Computed values

[r2SCAN with spin–orbit coupling] LuGaO3 (lutetium gallium oxide) [P6_3/mmc, No. 194], electrons as charge carriers: Seebeck coefficient at 300 K (doping 1e+18 per cm³) = -354 μV/K, Seebeck coefficient at 300 K (doping 1e+19 per cm³) = -168 μV/K, Seebeck coefficient at 300 K (doping 1e+20 per cm³) = -50 μV/K
[r2SCAN with spin–orbit coupling] rock-salt YBi [Fm-3m, No. 225], hole-type charge carriers (remark: The undoped crystal's own electrons and holes change the coefficient by 10 μV/K or more up to 10²¹ per cm³ at 300 K, up to 10²¹ at 600 K and up to 10²¹ at 900 K, and the second set's often at heavier doping and lower temperature too. Those values, of which some even have their sign reversed, hang on the overlap, and on giving electrons and holes the same relaxation time. r2SCAN can close a real gap. HSE06 gives these bands no gap): Seebeck coefficient at 300 K (doping 1e+18 per cm³) = -7 μV/K, Seebeck coefficient at 300 K (doping 1e+19 per cm³) = -7 μV/K, Seebeck coefficient at 300 K (doping 1e+20 per cm³) = -6 μV/K, Seebeck coefficient at 300 K (doping 1e+21 per cm³) = -1 μV/K
[r2SCAN with spin–orbit coupling] In4AsP3 [Amm2], electrons: Seebeck coefficient at 300 K (doping 1e+18 per cm³) = -157 μV/K, Seebeck coefficient at 300 K (doping 1e+19 per cm³) = -49 μV/K
[HSE06 with spin–orbit coupling] MgHfPt2Sb2 [I-42d], electrons: Seebeck coefficient at 300 K (doping 1e+18 per cm³) = -158 μV/K, Seebeck coefficient at 300 K (doping 1e+19 per cm³) = -73 μV/K, Seebeck coefficient at 300 K (doping 1e+20 per cm³) = -42 μV/K
[HSE06 with spin–orbit coupling] Cd3Te2Se [Cc, No. 9], hole-type charge carriers: Seebeck coefficient at 300 K (doping 1e+18 per cm³) = 466 μV/K, Seebeck coefficient at 300 K (doping 1e+19 per cm³) = 277 μV/K, Seebeck coefficient at 300 K (doping 1e+20 per cm³) = 118 μV/K, Seebeck coefficient at 300 K (doping 1e+21 per cm³) = 34 μV/K
[HSE06 with spin–orbit coupling] NaAlF4 (sodium aluminum fluoride) [Cmcm, No. 63], hole-type charge carriers: Seebeck coefficient at 300 K (doping 1e+18 per cm³) = 750 μV/K, Seebeck coefficient at 300 K (doping 1e+19 per cm³) = 552 μV/K, Seebeck coefficient at 300 K (doping 1e+20 per cm³) = 354 μV/K, Seebeck coefficient at 300 K (doping 1e+21 per cm³) = 159 μV/K
[HSE06 with spin–orbit coupling] CuIrSiS4 [Imma, No. 74], electrons as charge carriers: Seebeck coefficient at 300 K (doping 1e+18 per cm³) = -395 μV/K, Seebeck coefficient at 300 K (doping 1e+19 per cm³) = -207 μV/K, Seebeck coefficient at 300 K (doping 1e+20 per cm³) = -72 μV/K
[r2SCAN with spin–orbit coupling] Ba3SnTeS4 [Cmcm, No. 63], hole-type charge carriers: Seebeck coefficient at 300 K (doping 1e+18 per cm³) = 611 μV/K, Seebeck coefficient at 300 K (doping 1e+19 per cm³) = 416 μV/K, Seebeck coefficient at 300 K (doping 1e+20 per cm³) = 240 μV/K, Seebeck coefficient at 300 K (doping 1e+21 per cm³) = 92 μV/K
[r2SCAN with spin–orbit coupling] AlVO4 (aluminum vanadium oxide) [P6_3mc, No. 186], hole-type charge carriers: Seebeck coefficient at 300 K (doping 1e+18 per cm³) = 771 μV/K, Seebeck coefficient at 300 K (doping 1e+19 per cm³) = 573 μV/K, Seebeck coefficient at 300 K (doping 1e+20 per cm³) = 374 μV/K, Seebeck coefficient at 300 K (doping 1e+21 per cm³) = 177 μV/K
[HSE06 with spin–orbit coupling] BiSbTe3 [P2/m, No. 10], electrons as charge carriers: Seebeck coefficient at 300 K (doping 1e+18 per cm³) = -112 μV/K, Seebeck coefficient at 300 K (doping 1e+19 per cm³) = -180 μV/K, Seebeck coefficient at 300 K (doping 1e+20 per cm³) = -45 μV/K
[HSE06 with spin–orbit coupling] ordered Mg0.5Hg0.5SnP2 [I-4, No. 82], electrons as charge carriers: Seebeck coefficient at 300 K (doping 1e+18 per cm³) = -211 μV/K, Seebeck coefficient at 300 K (doping 1e+19 per cm³) = -71 μV/K, Seebeck coefficient at 300 K (doping 1e+20 per cm³) = -39 μV/K
[r2SCAN with spin–orbit coupling] Ba2Lu2O5 [Ima2], electrons: Seebeck coefficient at 300 K (doping 1e+18 per cm³) = -414 μV/K, Seebeck coefficient at 300 K (doping 1e+19 per cm³) = -223 μV/K, Seebeck coefficient at 300 K (doping 1e+20 per cm³) = -75 μV/K, Seebeck coefficient at 300 K (doping 1e+21 per cm³) = -17 μV/K
[HSE06 with spin–orbit coupling] BaLaCuSe3 [Cmcm], holes: Seebeck coefficient at 300 K (doping 1e+18 per cm³) = 522 μV/K, Seebeck coefficient at 300 K (doping 1e+19 per cm³) = 327 μV/K, Seebeck coefficient at 300 K (doping 1e+20 per cm³) = 150 μV/K, Seebeck coefficient at 300 K (doping 1e+21 per cm³) = 37 μV/K
[r2SCAN with spin–orbit coupling] AlNbO4 [C2/m], electrons: Seebeck coefficient at 300 K (doping 1e+18 per cm³) = -594 μV/K, Seebeck coefficient at 300 K (doping 1e+19 per cm³) = -397 μV/K, Seebeck coefficient at 300 K (doping 1e+20 per cm³) = -211 μV/K, Seebeck coefficient at 300 K (doping 1e+21 per cm³) = -85 μV/K
[r2SCAN with spin–orbit coupling] double perovskite Ba2YBiO6 [Fm-3m, No. 225], hole-type charge carriers: Seebeck coefficient at 300 K (doping 1e+18 per cm³) = 745 μV/K, Seebeck coefficient at 300 K (doping 1e+19 per cm³) = 547 μV/K, Seebeck coefficient at 300 K (doping 1e+20 per cm³) = 350 μV/K, Seebeck coefficient at 300 K (doping 1e+21 per cm³) = 162 μV/K
[HSE06 with spin–orbit coupling] InAlSnF6 (indium aluminum tin fluoride) [Cm, No. 8], hole-type charge carriers: Seebeck coefficient at 300 K (doping 1e+18 per cm³) = 767 μV/K, Seebeck coefficient at 300 K (doping 1e+19 per cm³) = 569 μV/K, Seebeck coefficient at 300 K (doping 1e+20 per cm³) = 371 μV/K, Seebeck coefficient at 300 K (doping 1e+21 per cm³) = 176 μV/K